Calculations on Y3CoAl3Sn2 [P-62m] with MS2 yield a formation energy of -0.67 eV/atom. Calculations on Mg2SiTe3Se [Cm] with SevenNet-0 (machine-learned potential) (remark: doubtful: it relaxed to a cell whose proportions differ from the given one's by over 8%) yield a formation energy of -0.61 eV/atom. With rVV10, we obtain for AuIn2SnBi [P3m1] a formation energy of -0.04 eV/atom. Calculations on VNbN<sub>2</sub> [#25] (2/2 superlattice) with PET-MAD-S 1.6 (machine-learned potential) yield a formation energy of -1.31 eV/atom. Calculations on Cd<sub>2</sub>PbRb<sub>2</sub>S<sub>4</sub> [#12] with PBEsol yield a formation energy of -0.83 eV/atom. Calculations on Ga<sub>4</sub>In<sub>3</sub>As<sub>7</sub> [#160] with r²SCAN yield a formation energy of -0.40 eV/atom. Calculations on Li4CuNBr2 [Immm] with HSE06 yield a formation energy of -1.01 eV/atom. Calculations on Cs₂FrI₂Br [Cm] with PBEsol yield a formation energy of -1.74 eV/atom. With HSE06, we obtain for SnAuLa [#216] (remark: doubtful: it includes the strain energy of another functional's geometry) a formation energy of -0.96 eV/atom. Calculations on copper indium diselenide (CuInSe<sub>2</sub>) [#156] with N12 yield a formation energy of -0.32 eV/atom. Experiment gives CuInSe2 (I-42d) a formation enthalpy of -0.52 eV/atom. Calculations on In<sub>4</sub>NP<sub>2</sub>As [#8] with LDA (remark: doubtful: it includes the strain energy of another functional's geometry) yield a formation energy of -0.11 eV/atom. With r²SCAN, we obtain for Ag2ZnGeTe4 [I-4] a formation energy of -0.22 eV/atom. With r²SCAN, we obtain for BaAuGe [P63/mmc] a formation energy of -0.72 eV/atom. Calculations on AlCu<sub>2</sub>Ni<sub>2</sub> [#139] with MS0 (remark: doubtful: it includes the strain energy of another functional's geometry) yield a formation energy of -0.26 eV/atom. Calculations on NbBiPb<sub>2</sub>O<sub>6</sub> [#123] with PBEsol yield a formation energy of -1.53 eV/atom. With r²SCAN, we obtain for Sc<sub>4</sub>Si<sub>3</sub>GeO<sub>14</sub> [#6] a formation energy of -3.21 eV/atom. With PET-OMAD-S (machine-learned potential), we obtain for Si7Ge9 [P3m1] a formation energy of 0.02 eV/atom. Calculations on Pt8Sn [I4/mmm] with HSE06 yield a formation energy of -0.24 eV/atom. Calculations on Zr<sub>2</sub>MoHf<sub>3</sub>C<sub>2</sub>N<sub>4</sub> [#38] with HSE06 yield a formation energy of -1.33 eV/atom. Calculations on half-Heusler NiLuSb with LDA yield a formation energy of -0.95 eV/atom. With PBEsol, we obtain for Al<sub>2</sub>ZnGeN<sub>4</sub> [#121] a formation energy of -0.91 eV/atom. Calculations on kesterite copper cadmium germanium selenide [#82] with vdW-DF-C09 yield a formation energy of -0.21 eV/atom. Calculations on MgZn4S3Se2 [R3m] with r²SCAN+D3(BJ)-ATM (remark: doubtful: it includes the strain energy of another functional's geometry) yield a formation energy of -1.07 eV/atom. Calculations on RbCs<sub>3</sub>TeHI [#107] with PBEsol+D3(BJ) yield a formation energy of -1.05 eV/atom. With PET-OMat-S (machine-learned potential), we obtain for In<sub>4</sub>BAs<sub>3</sub>Sb<sub>2</sub> [#160] a formation energy of 0.13 eV/atom. With SevenNet-0 (machine-learned potential), we obtain for Sn<sub>2</sub>CGe [#42] a formation energy of 0.59 eV/atom. Calculations on CuPdRhHf [#47] with PBEsol yield a formation energy of -0.69 eV/atom. With MS0, we obtain for Zr3Te [P4/mmm] a formation energy of 0.21 eV/atom. Calculations on Hf2MoN [Immm] with LDA (remark: doubtful: it includes the strain energy of another functional's geometry) yield a formation energy of -0.93 eV/atom. Calculations on GaAuV [#189] with r²SCAN (remark: not the ground state) yield a formation energy of -0.14 eV/atom. Calculations on BiGa<sub>2</sub>AgSe<sub>2</sub> [#119] with HSE06 (remark: doubtful: it includes the strain energy of another functional's geometry) yield a formation energy of -0.32 eV/atom. With PBEsol, we obtain for Al<sub>3</sub>Ga<sub>3</sub>Ag<sub>2</sub> [#155] a formation energy of 0.03 eV/atom.